Simulation summary

Na2InSn in Pmmm, species: O2 by r2SCAN+rVV10 => energy liberated on incorporation of O2 7.58 eV per molecule, first-step O2 uptake by mass 4.3 %
IrIBr2 in C2/m, monoclinic by r2SCAN+rVV10 => electron DOS mass 4.49 m₀, minimum directional electron effective mass 1.06 m₀, maximum directional electron effective mass 2.27 m₀, interband spacing to the next-higher band at the electron band edge 0.36 eV, m*_DOS,h 1.24 m₀, mh* along the lightest direction 0.82 m₀
Zr3W2Al3B (zirconium tungsten aluminum boride) in P6_3/mcm, hexagonal by a learned potential, quasi-harmonic to first order, on a structure that the potential relaxed and DFT didn't => direction-averaged linear CTE at 300 K (MLIP) 5.9 ×10⁻⁶ K⁻¹, linear thermal expansivity α averaged over 300–1000 K with a machine-learned force field 6.5 ×10⁻⁶ K⁻¹, thermodynamic Grüneisen parameter at 300 K computed with a machine-learned interatomic potential 1.31, MLIP-predicted isochoric thermal pressure coefficient at 300 K 2.88 MPa/K, a-axis CTE at 300 K (MLIP) 6.7 ×10⁻⁶ K⁻¹, linear thermal expansion coefficient along the b axis at 300 K from a machine-learned potential 6.7 ×10⁻⁶ K⁻¹
antiperovskite NiFe3N by r2SCAN meta-GGA => V/N 11 Å³ per atom
GaRb2BrF4 in P4/mmm, tetragonal by HSE06 hybrid DFT => computed Eg (direct) 4.08 eV
BiSbF6 in R3, rhombohedral by r2SCAN+rVV10 => total magnetic moment per atom 0.0 μB/atom
CsGeBr3 in Pmc21 by r2SCAN+rVV10 => total magnetic moment per atom 0.0 μB/atom
MgPdIn in F-43m by r2SCAN meta-GGA => crystallographic density Dx 6.45 g/cm^3, formation energy with respect to competing phases 52 meV/atom, E_coh 3.23 eV per atom, density of states at the Fermi energy 0.44 per eV per atom